Calculated properties

compound; space group; functional; result
MnGaGeO5; Pnnm; r2SCAN+U; lowest optical vibration at Γ 81 cm⁻¹
monoclinic La₃InTe₆ (lanthanum indium telluride); P2₁/m, no. 11; r2SCAN+rVV10; "lowest optical vibration at Γ 14 cm⁻¹; highest vibration at Γ, with the longitudinal shift 188 cm⁻¹; mean frequency of the polar vibrations 33 cm⁻¹"
monoclinic Ni₂V₂O₇ (nickel vanadium oxide); P2₁/c, no. 14; r2SCAN+U; lowest optical vibration at Γ 111 cm⁻¹
hexagonal Cs₆PbSe₄ (cesium lead selenide); P6₃mc, no. 186; r2SCAN+rVV10; "lowest optical vibration at Γ 27 cm⁻¹; top vibration frequency 155 cm⁻¹"
orthorhombic Sr-In-Bi compound Sr₅In₂Bi₆; Pbam, no. 55; r2SCAN+rVV10; "lowest optical vibration at Γ 22 cm⁻¹; highest vibration at Γ, without the longitudinal shift 150 cm⁻¹"
B-type Gd₂Si₂O₇; -; r²SCAN; lowest optical vibration at Γ 43 cm⁻¹
trigonal Na₂Ge(OH)₆; P3̄, no. 147; r2SCAN+rVV10; "lowest optical vibration at Γ 122 cm⁻¹; highest vibration at Γ, with the longitudinal shift 3706 cm⁻¹; static permittivity across the layers 7.51"
monoclinic Ba-Sn-Bi compound Ba₄Sn₂Bi₅; P2/m, no. 10; r²SCAN; "lowest optical vibration at Γ 25 cm⁻¹; highest vibration at Γ, without the longitudinal shift 156 cm⁻¹"
trirutile CoTa₂O₆; -; r2SCAN+U; lowest optical vibration at Γ 32 cm⁻¹
monoclinic Li₂Ni₃AlO₆ (lithium nickel aluminum oxide); C2, no. 5; r2SCAN+U; lowest optical vibration at Γ 195 cm⁻¹
Li2NiW2O8; P-1; r2SCAN+U; lowest optical vibration at Γ 113 cm⁻¹
orthorhombic SrNd₃Ni₂O₈ (strontium neodymium nickel oxide); Amm2, no. 38; r2SCAN+U; lowest optical vibration at Γ -91 cm⁻¹
NaGdTi2O6; Pmc21; r2SCAN+U; lowest optical vibration at Γ 114 cm⁻¹
skutterudite Ge₃Ir₂S₃; -; r2SCAN+rVV10; "lowest optical vibration at Γ 84 cm⁻¹; highest vibration at Γ, with the longitudinal shift 391 cm⁻¹; mean frequency of the polar vibrations 187 cm⁻¹"
trigonal AlGeTe₃; P3̄1m, no. 162; r2SCAN+rVV10; "lowest optical vibration at Γ 61 cm⁻¹; highest vibration at Γ, with the longitudinal shift 301 cm⁻¹; static permittivity across the layers 6.84"
Mg2CoNb2O8; C2/c; r2SCAN+U; lowest optical vibration at Γ 105 cm⁻¹
hexagonal GaS; -; r2SCAN+rVV10; "lowest optical vibration at Γ 22 cm⁻¹; highest vibration at Γ, with the longitudinal shift 366 cm⁻¹; static permittivity across the layers 5.40"
jimboite (Mn₃(BO₃)₂); -; r2SCAN+U; lowest optical vibration at Γ 106 cm⁻¹
triclinic NiV₂Te₂O₁₀; P1̄, no. 2; r²SCAN; lowest optical vibration at Γ 100 cm⁻¹
ScInTe3; Cmc21; r2SCAN+rVV10; "lowest optical vibration at Γ 33 cm⁻¹; highest vibration at Γ, with the longitudinal shift 241 cm⁻¹; mean frequency of the polar vibrations 145 cm⁻¹"
BaCu2SnS4; P3121; r2SCAN+rVV10; "lowest optical vibration at Γ 44 cm⁻¹; highest vibration at Γ, with the longitudinal shift 372 cm⁻¹; largest principal static permittivity 11.6"
β-CuB₄O₇; -; r2SCAN+U; lowest optical vibration at Γ 145 cm⁻¹
CuNiV4O12; C2; r2SCAN+U; lowest optical vibration at Γ 80 cm⁻¹
triclinic LaBi₄Fe₅O₁₅ (lanthanum bismuth iron oxide); P1, no. 1; r2SCAN+U; lowest optical vibration at Γ 31 cm⁻¹